First-principles data

Yb$_8$CoBi$_3$N$_3$ [P4/mmm, tetragonal] by r2SCAN+rVV10 => incompressibility 73 GPa
YMn2CmO3Se2 [C222] by DFT (r2SCAN) => incompressibility 79 GPa
WFe2CoP2 [Pmn21] by DFT (r2SCAN) => incompressibility 237 GPa
YPtSn [Pnma, orthorhombic] by DFT (r2SCAN) => incompressibility 119 GPa